LC-ωPBE-D3(BJ)/SMD//B3LYP-D4 run on the aqueous cleavage of the Ti-O bond of Ti(OH)3-OTi(OH)3 (a cluster model of TiO2) by H2O2 (keeping its O-O bond), 3 further explicit waters, etchant at 1 mol/L, a path on which the metal first binds the new group (remark: this method missed its lab check; the change with temperature is unreliable; the metal has fewer neighbors than in many solids, so may react far more easily than its film; the metal may hold too few waters; ωB97M-V's barriers on metals are below measured ones; forms with a further bridge, which can be much lower, were left out) finished: log₁₀(k_TST/s⁻¹) per bond (80 °C, [etchant] = 1 M) = 2.3
rev-vdW-DF2 run on H loss from Si3H8* to give SiH3SiHSiH3* and H* on Si-terminated C49-TiSi2(021) (a axis shortest, b axis longest) (remark: not checked against measurements; an adsorbate has partly split) finished: ΔE of reaction with adsorbates at infinite separation = -0.81 eV
HSE06 on r2SCAN geometries run on amorphous InGaZnO4 (cooled at 270 K/ps), Ga atom (neighbours O at 1.81, 1.87 and 1.92 Å; H at 1.62 Å; nearest metal Zn at 2.68 Å; 1.62 Å from the defect) at an O vacancy holding one H (charge -1; as H on metal; the missing O was bonded to 1 In, 1 Ga and 2 Zn; nearest metals Zn at 1.7 Å, Zn at 1.8 Å, Ga at 1.8 Å, In at 2.6 Å and Zn at 3.3 Å) (remark: such values missed their lab check; a learned potential made the glass; it may ionize in a larger cell; metals trap two of the electrons, and in HSE06 such forms are almost never as stable as charge +1) finished: nuclear quadrupole coupling constant C_Q of ⁷¹Ga = 20.5 MHz, EFG asymmetry parameter η = 0.79
LAK + Landauer transport run on symmetric Σ13(320) grain boundary in FCC Ir with tilt axis [001] (remark: the same calculation in r2SCAN missed its lab check) finished: RA product = 0.349 fΩ m², ⟨R⟩, average electron reflection probability = 41.2 %, Landauer conductance per unit cross-sectional area = 1.182 ×10¹⁵ S/m²
r2SCAN meta-GGA run on amorphous Ga-Zn-O with Ga:Zn = 2:1, O atom (of a hydroxyl; neighbours Ga at 1.98 Å (which has 4 O), Zn at 2.04 Å (4 O), Zn at 2.05 Å (4 O); H at 0.974 Å; 0.97 Å from the defect) at an O vacancy holding two H (charge +2; as one H on metal and a hydroxyl; the missing O was bonded to 3 Ga; nearest metals Ga at 1.6 Å, Ga at 2.0 Å, Ga at 2.3 Å, Zn at 3.1 Å and Ga at 3.2 Å) (remark: such values missed their lab check; a learned potential made the glass) finished: ¹⁷O QCC (C_Q) = -5.91 MHz, EFG asymmetry parameter η = 0.69
scalar-relativistic r2SCAN run on free pair of neutral arsenic and yttrium atoms, spin treatment: unrestricted, state: lowest found finished: number of unpaired electrons (nα − nβ) at r = 0.3 Å = 0.00, number of unpaired electrons (nα − nβ) at r = 0.35 Å = 0.00, number of unpaired electrons (nα − nβ) at r = 0.4 Å = 0.00, number of unpaired electrons (nα − nβ) at r = 0.45 Å = 0.00, number of unpaired electrons (nα − nβ) at r = 0.5 Å = 0.00, number of unpaired electrons (nα − nβ) at r = 0.6 Å = 2
r2SCAN+rVV10 run on amorphous SiO2 with 4.1 OH per nm², reaction O-H* + MoOCl4 → O-MoOCl3* + HCl at a full inhibitor layer of trimethoxy(propyl)silane (bound by Si(nPr)(OMe)3 + H* → SiC5H13O2* + CH4O; 2.8 per nm²), less one molecule per cell,, 1.45 nm² cell (remark: one patch of a glass that a learned potential made; the slab has a lower form) finished: Bader charge of the reacting Mo atom at the transition state = 2.52 e, Bader charge of the reacting Cl atom at the transition state = -0.62 e
r2SCAN on HSE06 geometries run on 4H-silicon carbide (P6_3mc), point defect W_{i}, 4H polytype, charge +1, spin 1/2, about C3v symmetry, nucleus: Si with 4 C at 1.83 to 1.88 Å, 3.99 Å from the atom with the most spin, mean of 3 alike finished: integrated spin magnetization in the atom's Voronoi volume = 0.007 electrons
r2SCAN+rVV10 run on amorphous Si2N2O, reaction Si-O + H2O → Si-OH + H-O of one molecule with one Si-O bond, at one 1.63 Å bond picked for a low transition state, with the attacked Si bonded to 3 O and 1 N, and the leaving O to 2 Si at an angle of 120° to the bond, at the transition state (remark: a learned potential made the glass; the attacked bond doesn't fully break) finished: Bader effective charge of the Si being attacked = 3.21 e, QTAIM charge of the leaving O atom = -1.57 e, Bader charge on the O atom of the molecule = -1.39 e, atoms-in-molecules (AIM) net charge of the transferred hydrogen = 0.66 e
ωB97M-V//ωB97X-D3(BJ) run on gas-phase electron-impact dissociative ionization TaF4Cl + e⁻ → Cl⁺ + TaF4 + 2e⁻ (remark: not checked against measurements) finished: thermochemical threshold at 0 K = 17.23 eV
rev-vdW-DF2 run on H penetration into Rh(110), 1.6 H nm⁻², initial state: lowest-energy site ≤ 2.15 Å deep, final state: lowest-energy site 2.15–4.3 Å deep finished: overall activation energy (no ZPE) = 0.42 eV, zero-point energy correction to the barrier = 0.05 eV, attempt frequency at 300 °C = 7.4e+12 s⁻¹
ωB97M-V//r2SCAN+rVV10 with a CCSD(T) cluster correction run on hydrogen-covered silicon (001)-2×1 surface containing nonrebonded SB steps, reaction SiHCl3(g) + H* → SiHCl2* + HCl(g) (exchange with a surface group; the two bonds swap partners) at a surface Si atom at a step's edge, lateral cell area of 4.73 nm² (remark: not checked against measurements) finished: Ea from the adsorbed state = 2.66 eV, apparent barrier referenced to separated reactants = 2.28 eV, Ea,rev (from adsorbed products) = 1.75 eV, energetic span δE, max(Ej − Ei) with state j after state i, desorption included = 2.66 eV
BEEF-vdW on rev-vdW-DF2 geometries run on bare monoclinic WO3(001) substrate, ordered monolayer of the carboxylic acid C13H10O2 (R-COOH → RCOO* + H*, R = biphenyl-4-yl, H* on a surface anion) (remark: not checked against measurements; a small difference, which magnifies errors; at one density or more, protons moved, so the layer isn't quite the equation's product) finished: differential reaction energy per molecule from 1.84 to 3.69 molecules/nm² (negative = favorable) = -1.4 eV
rev-vdW-DF2 run on CHCHC adsorbed on Ru(0001) precovered with 11.8 O per nm², 1.02 nm² cell (remark: the layer rearranges into a higher form than its reference, and a lower one may exist) finished: Bader charge on the adsorbate (net) = -0.47 e, work-function difference between the surface with and without the adsorbate = -0.62 eV, largest harmonic frequency of the adsorbed species = 3049 1/cm
RPBE//r2SCAN+rVV10 run on Sc-substituted GaN(0001) (one Sc at the closest equivalent top-layer position with no bond to the reaction site, surface otherwise H-covered), reaction CH3* + H* → CH4(g) (recombinative desorption) at two neighbouring top atoms (Ga-CH3 and Ga-H), θ_H = 0.75 ML, cell area 1.05 nm² (remark: not checked against measurements; the surface rearranged as it relaxed) finished: energy of reaction to the separated products = 2.42 eV, ΔE(ads. products), pre-desorption reaction energy = 2.65 eV, desorption energy E_des (gaseous product) = -0.23 eV
r2SCAN meta-GGA run on sapphire (aluminum oxide), point defect Ca_{Al}, in the q = -1 charge state finished: distance of the calcium atom from its nominal lattice position = 0.27 angstrom